DFT (PBEsol) predicts that Sc6CuAuAl4 [I4/mmm] has a mean atomic volume of 18.5 A^3/atom.